Computed values

HSE06-D3(BJ)//r²SCAN+rVV10 run on Si0.5Ge0.5(100) surface with OH on the Si atom and H on the Ge atom of every dimer, on alternating sides of the dimer row, etch step (*Ge)2(*GeH)Si(OH) + HF(g) + HF(g) → (*Ge)2(*GeH)SiF + HF(g) + H2O(g) (HF replacing OH, with a second HF as the proton's relay), central Si with r(Si–O) = 1.66 Å and r(Si–Ge) = 2.39, 2.39, 2.46 Å before reaction, scissile bond 1.66 Å, A_cell = 1.22 nm² (remark: its k-points omit Γ, so the gap may be too wide; one random arrangement of the alloy) finished: E_LUMO − E_vac of the slab (after the step, any gaseous product desorbed) = -3.31 eV
r²SCAN+rVV10 run on hydrogen-terminated Si(111) surface with one H atom bonded to each topmost Si, reaction Si-H* + Si2Cl6 → Si-Si(SiCl3)Cl2* + HCl (ligand exchange on a hydrogen-ended surface; SiCl3 = trichlorosilyl), cell area 1.15 nm² (remark: its k-points omit Γ, so the gap may be too wide) finished: E_LUMO of the reacted slab vs. vacuum (any gas-phase product removed) = -4.04 eV
r²SCAN+rVV10 run on Ge(110) surface with each topmost Ge atom bonded to one H atom, etch step (*Ge)(*GeH)2GeH + HF(g) + H2O(g) → (*Ge)(*GeH)2GeF + H2(g) + H2O(g) (HF replacing H, with H2O as the proton's relay), cell area 1.36 nm² (remark: its k-points omit Γ, so the gap may be too wide) finished: E_LUMO − E_vac of the slab (after the step, any gaseous product desorbed) = -3.05 eV
HSE06-D3(BJ)//r²SCAN+rVV10 run on low-cristobalite SiO2(101) carrying 4.9 single silanol (≡Si–OH) sites per nm², etch step (*CH2)SiF2(CH3) + HF(g) → *CH3 + SiF3(CH3)(g) (HF breaking the last Si-C back bond), cell area 1.63 nm² finished: E_LUMO − E_vac of the slab (after the step, any gaseous product desorbed) = -1.27 eV
HSE06-D3(BJ)//r²SCAN+rVV10 run on β-Si3N4(0001) surface with 6.0 NH2 groups and 6.0 NH groups per nm², etch step (*N)2GeF2 + HF(g) + H2O(g) → (*N)GeF3···*NH + H2O(g) (HF adding across the Ge-N back bond, with H2O as the proton's relay; once the site has reacted with 1 HF; Ge in place of the reacting Si atom; the site also has a dative bond to *NH2), cell area 1.50 nm² finished: E_LUMO − E_vac of the slab (after the step, any gaseous product desorbed) = -0.87 eV
HSE06-D3(BJ)//r²SCAN+rVV10 run on fluorinated monoclinic ZrO2(-111), with 18.0 F per nm², etch step *ZrF4 + *O + HF(g) + HF(g) → *ZrF4-F + *O-H + HF(g) (HF splitting its H-F bond over ZrF4 and O, with a second HF as the proton's relay), at a site with one Zr that starts bonded to O at 1.97, O at 1.99, O at 2.24, F at 2.02, F at 2.07, F at 2.16 and F at 2.36 Å, 1.33 nm² cell (remark: the surface is metastable, as it has a lower form) finished: E_LUMO − E_vac of the slab (after the step, any gaseous product desorbed) = -4.86 eV
HSE06-D3(BJ)//r²SCAN+rVV10 run on hydroxylated monoclinic HfO2(001), with 7.6 bridging OH per nm², reaction O-H* + AlMe2(OiPr) → O-AlMe(OiPr)* + CH4 (first ligand exchange), cell area 1.06 nm² finished: E_LUMO of the reacted slab vs. vacuum (any gas-phase product removed) = -1.37 eV
HSE06-D3(BJ)//r²SCAN+rVV10 run on bare GaN(10-10), etch step *Ga + *NH2 + HF(g) → *Ga-F + NH3(g) (HF turning NH2 into NH3; once the site has reacted with 2 HF), 0.99 nm² cell finished: E_LUMO − E_vac of the slab (after the step, any gaseous product desorbed) = -5.53 eV
HSE06-D3(BJ)//r²SCAN+rVV10 run on AlN(10-10) surface with one OH on every surface Al atom and one H on every surface N atom, etch step *Al + *OH + HF(g) → *Al-F + H2O(g) (HF turning OH into H2O), cell area 0.93 nm² (remark: the surface is metastable, as it has a lower form) finished: E_LUMO − E_vac of the slab (after the step, any gaseous product desorbed) = -1.91 eV
HSE06-D3(BJ)//r²SCAN+rVV10 run on H-covered 4H-SiC(000-1), reaction SiH2Cl2(g) + H* → SiH2Cl* + HCl(g) (exchange with a surface group; the two bonds swap partners) at a surface C atom, 0.98 nm² cell (remark: its k-points omit Γ, so the gap may be too wide) finished: E_LUMO of the reacted slab vs. vacuum (any gas-phase product removed) = -1.43 eV